Calculated properties

Calculations on a (11-20) slab of LaYSeS in R3m (16.1 Å thick film) with hybrid DFT (HSE06) (remark: doubtful: it includes the strain energy of another functional's geometry) yield a surface energy of 1.01 J/m². With WC, we obtain for ruthenium on the cobalt site (Ru_Co) in CoNiSi4 in Pmmn (1 out of 4) a density of states within about 0.4 eV of the Fermi level of 0.241 states/eV per atom. Calculations on LaCu2As2 in Fmmm with DFT (PBEsol) yield a calculated band gap of 0.00 eV. With DFT (LDA), we obtain for a neutral oxygen vacancy (V_O) (site 5 of 5) in Fe2B2O5 (iron pyroborate) in P-1 (calculated in a cell of 36 atoms) a density of states within about 0.4 eV of the Fermi level of 0.281 states/eV per atom, a spin polarisation near the Fermi level of -99.57 %, a net spin moment of the cell of 32 μB and a largest spin moment on one atom of 3.602 μB. With DFT (LDA), we obtain for NiSi2 (nickel disilicide) in Fm-3m a density of states within about 0.4 eV of the Fermi level of 0.290 states/eV per atom. With DFT (PBEsol), we obtain for Pd3Ag2Sn in P2/m an elastic Debye temperature of 237.0 K. With SevenNet-l3i5 (machine-learned potential), we obtain for a neutral silver vacancy (V_Ag) (next to 12 Ag) in RhAg7 in Fm-3m (32-atom cell, Ag-rich growth conditions) a formation energy of 0.65 eV. Calculations on zinc on the copper site (Zn_Cu) in 2H delafossite copper aluminum oxide (1 out of 8) with MACE-MPA-0 (machine-learned potential) yield a substitution energy of -0.13 eV. Calculations on K3Ir2O6 in R-3 with revM06 (remark: doubtful) yield a calculated widest gap near the Fermi level of 2.229 eV and a calculated gap between filled and empty levels of 2.229 eV. With PBEsol+D3, we obtain for a (11-20) slab of Ga2Al2NP3 in P3m1 (3.7 Å thick film) an electron affinity of 3.40 eV. With DFT (r2SCAN), we obtain for a (110) slab of Fe2Ir in C2/m (5.3 Å thick film) a mean distance to the nearest neighbour of 2.479 Å, a distance between the film's outermost nuclei of 4.377 Å and a shortest distance between two atoms of 2.440 Å. With mBEEF, we obtain for a (110) slab of Pb3Se2Te in P2/m (7.6 Å thick film) an ionization energy of 5.18 eV. With DFT (r2SCAN), we obtain for WVO4 in P-421m a lattice constant a of 4.712 Å and a lattice constant c of 5.591 Å. With hybrid DFT (HSE06), we obtain for a (10-11)-cut slab of VB2 (vanadium diboride) (approximately 8 Å thick, with Hf on the outermost V sites) a density of states within about 0.2 eV of the Fermi level of 0.227 states/eV per atom. With hybrid DFT (HSE06), we obtain for a (001) slab of ZrNbNiSi2 in C2/m (8.2 Å thick film) a density of states within about 0.2 eV of the Fermi level of 0.270 states/eV per atom. With PET-OMat-S (machine-learned potential), we obtain for Fe2Co3Pd in P3m1 a formation energy of 0.08 eV per atom. With hybrid DFT (HSE06), we obtain for a (110) slab of Ti3IrO in Cmcm (5.7 Å thick film) a density of states within about 0.4 eV of the Fermi level of 0.419 states/eV per atom. With hybrid DFT (HSE06), we obtain for a (100) slab of PbSn4Se5 in C2/m (6.1 Å thick film) (remark: doubtful: the cells may differ in a second way, such as a distortion that only some of them made, so their differences needn't come from the stated change) a calculated band gap of 1.09 eV. Calculations on a (11-20) slab of KPtF6 (potassium hexafluoroplatinate(V)) in R-3 (7.4 Å thick film) with N12 yield a density of states within about 0.2 eV of the Fermi level of 1.557 states/eV per atom. With DSH, we obtain for a neutral mercury vacancy (V_Hg) in MgHgI2 in P63/mmc (calculated in a cell of 32 atoms) a calculated widest gap near the Fermi level of 4.552 eV and a calculated gap between filled and empty levels of 4.552 eV. Calculations on NiSiP2 in P3m1 with DFT (r2SCAN) yield a density of states within about 0.2 eV of the Fermi level of 0.351 states/eV per atom and a mean Fermi velocity of 5.767 10⁵ m/s. Calculations on Co2PtPdSi2 in P-4m2 with DFT (PBEsol) yield a density of states within about 0.4 eV of the Fermi level of 0.647 states/eV per atom. With MACE-MPA-0 (machine-learned potential), we obtain for a neutral Ba vacancy in BaCu4Se3 in Cmcm (32-atom cell, from the pure elements) a formation energy of 3.91 eV. Calculations on zirconium on the hafnium site (Zr_Hf) (10-fold site) in Hf4Ni3P8 in P-4m2 (12.5% Zr-doped) with r²SCAN+SOC yield a density of states within about 0.4 eV of the Fermi level of 0.395 states/eV per atom. With DFT (PBEsol), we obtain for TaNbGa in Fmm2 a volume of 16.7 Å³ per atom. Calculations on a (100) slab of Ca2Au2Zn in P4/mbm (3.7 Å thick film) with DFT (r2SCAN) yield a mean distance to the nearest neighbour of 2.686 Å, a distance between the film's outermost nuclei of 2.660 Å and a shortest distance between two atoms of 2.541 Å. Calculations on carbon on the oxygen site (C_O) (4-fold site) in Ca2Ga2O5 in Ima2 (1 out of 20) with DD-r²SCANH yield a calculated widest gap near the Fermi level of 4.362 eV, a calculated gap between filled and empty levels of 4.362 eV, a net spin moment of the cell of 2 μB and a largest spin moment on one atom of 1.145 μB. With GAM, we obtain for the (110) surface of RhAu2Zn3 in P4/mmm (4.3 Å film) (remark: doubtful: it includes the strain energy of another functional's geometry) a surface energy of 0.99 J/m². Calculations on KLaGeSe4 in P21 with DFT (PBEsol) yield a calculated widest gap near the Fermi level of 1.537 eV and a calculated gap between filled and empty levels of 1.537 eV. Calculations on a neutral oxygen vacancy (V_O) (site 3 of 7) in Rb2Ti6O13 (rubidium hexatitanate) in C2/m (42-atom cell, μi = μi(pure element)) with MACE-MPA-0 (machine-learned potential) yield a formation energy of 4.69 eV. With hybrid DFT (HSE06), we obtain for BaSrPdAg3Ga4 in I212121 a volume of 22.7 Å³ per atom. With DFT (r2SCAN), we obtain for Co2IrCu2Al3 in Pmm2 a density of states within about 0.4 eV of the Fermi level of 0.432 states/eV per atom, a spin polarisation near the Fermi level of -6.77 % and a largest spin moment on one atom of 1.339 μB.